[detailed balance with unit sticking on optB88-vdW//rev-vdW-DF2] HN(CH3)2 adsorbed on Si/Ti-terminated Ti5Si3(0001) (remark: the same calculation in rev-vdW-DF2 missed its lab check on binding energies; the program warned about an electronic state): log10 of the desorption rate constant in s⁻¹ (200 °C) = 2.3, log10 of the desorption rate constant in s⁻¹ (300 °C) = 4.8, log10 of the desorption rate constant in s⁻¹ (400 °C) = 6.5
[HSE06 on r2SCAN geometries] a-InGaO (In:Ga = 1:1), In atom (bonded to 5 O; 3.25 Å from the defect) at an O vacancy holding one H (charge -1; as H on metal; the missing O was bonded to 3 In; nearest metals In at 1.7 Å, In at 1.9 Å, In at 2.4 Å, Ga at 3.4 Å and In at 3.4 Å) (remark: such values missed their lab check, which had only other elements; a learned potential made the glass; metals trap two of the electrons, and in HSE06 such forms are almost never as stable as charge +1): quadrupole coupling C_Q of ¹¹⁵In = 169 MHz
[scalar-relativistic r2SCAN] neutral Ar atom interacting with a neutral Zr atom in vacuum, lowest electronic state found, relative to the separate atoms (remark: not checked against measurements): interaction energy (0.25 Å apart) = 7844.4 eV, interaction energy (0.3 Å apart) = 5154.3 eV, interaction energy (0.35 Å apart) = 3595.0 eV, interaction energy (0.4 Å apart) = 2546.0 eV, interaction energy (0.45 Å apart) = 1809.0 eV, interaction energy (0.5 Å apart) = 1323.4 eV
[HSE06-D3(BJ)//r2SCAN+rVV10] clean (001) surface of germanium with 2×1 periodicity, neutral Sn atom on Ge's site, 1.28 nm² cell (remark: r2SCAN+rVV10 missed its lab check): segregation energy from the ninth atomic layer to the top atomic layer (negative if favourable) = -0.44 eV, segregation energy from the ninth atomic layer to the second atomic layer (negative if favourable) = -0.18 eV, segregation energy from the ninth atomic layer to the third atomic layer (between the dimer rows) (negative if favourable) = -0.21 eV, segregation energy from the ninth atomic layer to the fourth atomic layer (between the dimer rows) (negative if favourable) = -0.14 eV, segregation energy from the ninth atomic layer to the fourth atomic layer (under a dimer row) (negative if favourable) = 0.07 eV, segregation energy from the ninth atomic layer to the sixth atomic layer (negative if favourable) = -0.01 eV
[transition-state theory on optB88-vdW//r2SCAN+rVV10] bare C54-phase TiSi2(001), tetrakis(dimethylamido)hafnium adsorbed on a full inhibitor layer of acetylacetone (enol) (bound by Hacac → C5H7O2* + H*; 2.6 per nm²), 1.57 nm² cell (remark: not checked against measurements; the slab has a lower form; with estimated vibrations): log10 of the rate constant of molecular desorption in s⁻¹ (150 °C) = 10.0, log10 of the rate constant of molecular desorption in s⁻¹ (250 °C) = 11.8, log10 of the rate constant of molecular desorption in s⁻¹ (350 °C) = 12.9
[RPBE//r2SCAN+rVV10] β-Si3N4(10-10) after 3.0 exchange reactions per nm² on the bare surface, each replacing 2 N with 3 O, reaction 2 N(surface) + 3 H2O(g) → 3 O(surface) + 2 NH3(g), 1.32 nm² cell (remark: not checked against measurements; a rebuilt layer, which a real surface needn't reach; this coverage is unstable against its neighbours, or a lower structure was missed): mean reaction energy (from zero up to this coverage) = -5.75 eV, mean reaction energy (from 2.3 per nm² up to this coverage) = -3.33 eV
[HSE06 ΔSCF on r2SCAN+rVV10 geometries] α-cristobalite SiO2(101) with 4.9 single silanols per nm², surface O atom (bonded to Si, and to Si of the adsorbate; 0.4 Å below the adsorbate-free surface's top heavy atom) beside the adsorbed product of the step O-SiMe3* + H → O-SiMe2(CH2)* + H2 (earlier: SiMe3(NMe2) binds at O-H and loses NMe2 as HNMe2), coverage 0.61 per nm² (remark: its lab check passed, but had no case like this; the product may have lower forms): core-level O 1s binding energy (from the vacuum level of the adsorbate-free surface, calibrated to one measured line) = 537.44 eV, core-level O 1s binding-energy shift (relative to the substrate's own line) = -0.52 eV
[DFT (r2SCAN)] amorphous In-Ga-Zn oxide (In:Ga:Zn = 1:1:4), Ga atom (bonded to 5 O; 3.71 Å from the defect) at an O vacancy (charge 0; the missing O was bonded to 1 In and 3 Zn; nearest metals Zn at 1.5 Å, Zn at 1.7 Å, Zn at 1.8 Å, In at 2.3 Å and Zn at 3.3 Å) (remark: such values missed their lab check; a learned potential made the glass): quadrupole coupling C_Q of ⁷¹Ga = -13.3 MHz, field-gradient asymmetry η = 0.59
[r2SCAN + Boltzmann transport with a constant mean free path] H4Ti2Zr (Fd-3m), r2SCAN structure (remark: not checked against measurements; its Fermi surface is small, so slight doping could change this greatly): transverse orbital magnetoresistance Δρ/ρ (averaged over three axes, with field times mean free path at 100 T nm) = 17 %, transverse orbital magnetoresistance Δρ/ρ (averaged over three axes, with field times mean free path at 1000 T nm) = 390 %, longitudinal orbital magnetoresistance Δρ/ρ (averaged over three axes, with field times mean free path at 100 T nm) = 7.2 %, longitudinal orbital magnetoresistance Δρ/ρ (averaged over three axes, with field times mean free path at 1000 T nm) = 58 %
[DFT (r2SCAN)] a-InGaZnO4 (low density, 5.24 g/cc), Zn atom (bonded to 3 O; to 4 O without the defect; 3.09 Å from the defect) at an O vacancy (charge +2; the missing O was bonded to 1 In, 1 Ga and 1 Zn; nearest metals In at 1.8 Å, Zn at 2.1 Å, Ga at 2.5 Å, Zn at 2.8 Å and Zn at 3.1 Å) (remark: not checked against measurements; a learned potential made the glass; includes a lasting rearrangement of the glass; without the cell's charged background, about 0.2 eV higher per unit of positive charge; with the core hole its sign may differ): initial-state Zn 1s binding-energy shift (relative to its element's mean in the defect-free film) = 0.46 eV, initial-state Zn 1s binding-energy shift (relative to the same atom without the defect) = 0.47 eV
[ωB97M-V/SMD//B3LYP-D4] aqueous cleavage of the Si-O bond of Si(OH)3-OB(OH)3⁻ (a cluster model of borosilicate glass) by HF with H3O⁺, 3 further explicit waters, etchant at 1 mol/L, its parts already together, associative path (remark: this method missed its lab check): electronic energy of the reactant complex relative to the separated reactants = -113.6 kJ/mol, electronic energy of the first transition state relative to the separated reactants (Si-F forms) = -70.1 kJ/mol, electronic energy of the first intermediate relative to the separated reactants (adduct) = -82.4 kJ/mol, electronic energy of the second transition state relative to the separated reactants (H transfer) = -83.2 kJ/mol, electronic energy of the second intermediate relative to the separated reactants (adduct) = -99.9 kJ/mol, electronic energy of the third transition state relative to the separated reactants (H transfer) = -81.7 kJ/mol
[PBEsol ΔSCF on r2SCAN+rVV10 geometries] p(2×2)-O/Ir(111) (0.25 ML, fcc hollow), C atom (in C6H15O3Si; bonded to 2 H, O and C; C-O 1.42 Å, C-C 1.51 Å; one of 2 alike) of reacted Si(OEt)4 (split into C6H15O3Si (on Ir and O) and C2H5O (on Ir)), coverage 0.98 per nm² (remark: not checked against measurements; other products may be lower): core-level C 1s binding-energy shift (relative to C bonded to 2 H, O and C in gaseous Si(OEt)4, after adding the adsorbate-free surface's work function) = -0.67 eV
[HSE06 on r2SCAN+rVV10 geometries] wurtzite AlN with Mg on 25% of the cation sites and Si on 25% of the cation sites, stress-free, one quasi-random Al24Mg12Si12N48 cell (remark: this method missed its lab check): calculated band gap (counting any defect levels) = 4.17 eV
[hybrid DFT (HSE06)] monoclinic hafnium oxide (P21/c), Re_Hf, net spin 1 μB at charge -2 and 0 μB at charge -3, in a metastable form at charge -2 (remark: one charge is never the lowest (negative U); such barriers missed their lab check, and real ones can be far lower): classical capture barrier from the configuration-coordinate curves (electron capture at charge -2) = 0.00 eV, Marcus capture barrier (electron capture at charge -2) = 0.00 eV
[ωB97M-V//ωB97X-D3(BJ)] gas-phase EI fragmentation CF3CH=CF2 + e⁻ → [H]⁺ + CF3CCF2 + 2e⁻, parent molecule: 1,1,3,3,3-pentafluoropropene: thermochemical threshold energy at 0 K = 18.53 eV
[LC-ωPBE-D3(BJ)/SMD//B3LYP-D4] Si–Cl cleavage through HF-assisted water attack on SiH3-Cl in aqueous solution, 3 further explicit waters, etchant at 1 mol/L, associative path (remark: this method missed its lab check; the change with temperature is unreliable): log10 of the Eyring rate per bond in s⁻¹ (80 °C, 1 mol/L of etchant) = 6.7
[hybrid DFT (HSE06)] β-Ga2O3 (C2/m), Cl on O's site next to Li on Ga's site, in its lowest form at each charge (remark: the supercell may bias an open shell's anisotropy; not checked against measurements): transition level above the valence band top at a hydrostatic volume change of -1.5% (0/-1) = 1.306 eV, transition level above the valence band top at a hydrostatic volume change of +1.5% (0/-1) = 1.350 eV, transition level above the valence band top at -2% biaxial strain in the (001) plane (0/-1) = 1.227 eV, transition level above the valence band top at +2% biaxial strain in the (001) plane (0/-1) = 1.349 eV, transition level above the valence band top at -1% strain under uniaxial stress along [100] (0/-1) = 1.293 eV, transition level above the valence band top at +1% strain under uniaxial stress along [100] (0/-1) = 1.364 eV
[RPBE ΔSCF on r2SCAN+rVV10 geometries] clean Rh(111), Nb atom (in Cl4Nb; bonded to 4 Cl, and to 3 Rh of the surface) of reacted NbCl5 (split into Cl4Nb (on Rh) and Cl (on Rh)), coverage 1.01 per nm² (remark: its lab check passed, but had no case like this; its calibration, in a metal, may not carry over; other products may be lower; less sure for a transition metal in a compound): core-level Nb 3d5/2 binding energy (from the Fermi level, calibrated to one measured line) = 204.48 eV
[HISS] nitrogen vacancy (V_N) in the vicinity of the SiO2/GaN(1-100) interface, 3.4 Å into the GaN from interface 2, at a site bonded to 4 Ga (remark: one site in one model; shallow levels aren't counted): stable charge with the Fermi level at the VBM of GaN = 3 e, stable charge with the Fermi level at the CBM of GaN = -1 e
[transition-state theory on rev-vdW-DF2//r2SCAN+rVV10] bare W(110), reaction Mo(CO)6 → Mo(CO)5* + CO* at a full inhibitor layer of N,N-dimethylaniline (bound by PhNMe2 → C8H10N* + ½ H2; 2.0 per nm²), 1.48 nm² cell, gas at 10 Pa (remark: not checked against measurements; with estimated vibrations): Arrhenius activation energy of the reaction from the adsorbed state (250 °C) = 0.54 eV, log10 of the rate constant of the reaction from the adsorbed state in s⁻¹ (250 °C) = 7.9, log10 of the reverse rate constant in s⁻¹ (250 °C) = -5.9, log10 of the reaction probability per collision (250 °C) = -8.0
[HSE06-D3(BJ)//r2SCAN+rVV10] NH2/NH3-terminated AlN(0001), with NH2 on 3/4 and NH3 on 1/4 of the topmost Al atoms, reaction NH2* + BuSH → SBu* + NH3 (BuSH = butanethiol), 1.00 nm² cell (remark: r2SCAN+rVV10 missed its lab check on barriers; the polar slab has an unscreened field; the saddle may be that of another motion): activation barrier (from the adsorbed state) = 1.99 eV, transition-state energy (relative to the separated reactants) = 1.43 eV
[PBEsol on r2SCAN geometries] W on Hf's site in amorphous Hf41Si11N48, mean over sites (remark: not checked against measurements; a learned potential made the glass; sites were chosen for an easy hop of the host's atom): binding energy to a neighbouring Hf vacancy (positive if they attract) = -0.25 eV
[hybrid DFT (HSE06)] gallium phosphide (GaP), V_P-N_P complex, in its lowest form at each charge (remark: not checked against measurements): relaxation volume (charge -1, Fermi level at the valence band top) = -41.2 Å³, relaxation volume (charge -1, Fermi level at the conduction band bottom) = -38.0 Å³, slope of the formation energy with tensile biaxial strain in the (001) plane (charge -1, Fermi level at the valence band top, minimum over orientations) = 151 meV/%, slope of the formation energy with tensile biaxial strain in the (001) plane (charge -1, Fermi level at the valence band top, maximum over orientations) = 452 meV/%, slope of the formation energy with tensile strain under uniaxial stress along [110] (charge -1, Fermi level at the valence band top, minimum over orientations) = 62 meV/%, slope of the formation energy with tensile strain under uniaxial stress along [110] (charge -1, Fermi level at the valence band top, maximum over orientations) = 221 meV/%
[scalar-relativistic r2SCAN] an isolated pair of neutral Na and Ga atoms, lowest electronic state found, classical scattering by the repulsive part of the potential, Ga striking Na at rest, by laboratory energy (remark: not checked against measurements): nuclear stopping cross section (at 403 eV) = 423 eV Å², nuclear stopping cross section (at 1210 eV) = 755 eV Å², nuclear stopping cross section (at 4033 eV) = 1200 eV Å², nuclear stopping cross section (at 12098 eV) = 1640 eV Å²